{"formula": "zinc-blende GaAs", "case": "Ga_As-N_As associate, charge +1, spin 1/2, about C1 symmetry, nucleus: Ga with 1 N at 2.03 Å, 1 Ga at 2.46 Å and 2 As at 2.54 to 2.58 Å, 2.46 Å from the atom with the most spin", "xc": "DFT-HSE06", "remark": "rough, as it's sensitive to the k-mesh; the isotropic part lacks core polarization", "⁶⁹Ga isotropic hyperfine coupling [MHz]": 42.7, "⁶⁹Ga anisotropic hyperfine parameter b (A∥ = a + 2b) [MHz]": 14.6}
{"formula": "monoclinic Ga2O3", "case": "Sr_Ga center, charge +1, spin 1, on the Ga site with 6 O at a mean 2.00 Å, about Cs symmetry, nucleus: Ga with 6 O at 1.93 to 2.07 Å, 2.07 Å from the atom with the most spin, mean of 2 alike", "xc": "PBEsol on HSE06 geometries", "remark": "a lower, rearranged state exists; the isotropic part lacks core polarization", "⁶⁹Ga isotropic hyperfine coupling [MHz]": -14.8, "⁶⁹Ga anisotropic hyperfine parameter b (A∥ = a + 2b) [MHz]": 0.26}
{"formula": "wurtzite GaN", "case": "Mn_Ga-Sc_Ga associate, charge +1, spin 3/2, about Cs symmetry, nucleus: Ga with 4 N at 1.93 to 1.97 Å, 3.19 Å from the atom with the most spin, mean of 2 alike", "xc": "PBEsol on HSE06 geometries", "remark": "the isotropic part lacks core polarization", "⁶⁹Ga isotropic hyperfine coupling [MHz]": 33.5, "⁶⁹Ga anisotropic hyperfine parameter b (A∥ = a + 2b) [MHz]": 2.26}
{"formula": "4H-SiC", "sg": "P63mc", "case": "Ga on Si's site next to Si on C's site, 4H polytype, charge 0, spin 1/2, on the hexagonal site of Si and the quasi-cubic site of C, about Cs symmetry, nucleus: Ga with 3 C at 1.95 to 1.96 Å and 1 Si at 2.29 Å, part of the defect, 2.29 Å from the atom with the most spin", "xc": "PBEsol on HSE06 geometries", "remark": "a mean over unlike nuclei or directions; the isotropic part lacks core polarization", "⁶⁹Ga isotropic hyperfine coupling [MHz]": -18.1, "⁶⁹Ga anisotropic hyperfine parameter b (A∥ = a + 2b) [MHz]": 66.1}